Simulation summary

pyrite-type IrO₂, bromine atom occupying an oxygen lattice site (Br_O), 1 in 16 by r2SCAN meta-GGA (remark: doubtful) → substitution energy 5.01 eV
IrGa₄Al in I4/mcm, silicon atom occupying a gallium lattice site (Si_Ga), 1 in 16 by r2SCAN meta-GGA → substitution energy 0.07 eV
Mg4Pd3In in P4/mmm, Al substituting for Mg, 1 in 16 by r2SCAN meta-GGA → substitution energy -0.23 eV
ordered Ga₀.₅Al₀.₅O in R3̄m, nitrogen atom occupying an oxygen lattice site (N_O), 1 in 14 by r2SCAN+D4 → substitution energy 4.70 eV